At the RPBE//rev-vdW-DF2 level, CH<sub>2</sub>CNHCH<sub>2</sub>(ads) → CH<sub>2</sub>CNHCH(ads) + H(ads) on the Ru(0001) surface shows an activation barrier relative to the adsorbed reactant of 0.59 eV.
According to ωB97M-V/SMD//B3LYP-D4, the first TS of Si-O cleavage (SiO<sub>2</sub> cluster model Si(OSiH<sub>3</sub>)<sub>2</sub>F-OSiH<sub>3</sub>, etchant H<sub>3</sub>PO<sub>4</sub> with H<sub>3</sub>O⁺, aqueous) (3 further explicit waters, etchant at 1 mol/L, its parts already together, associative path; at this point: Si-O forms) has a Wiberg bond index of the Si–O bond to the leaving group of 0.77, an IAO charge on the central Si atom of 1.95 e, a leaving-oxygen IAO charge of -1.00 e and a forming-bond Si–O Wiberg index of 0.18.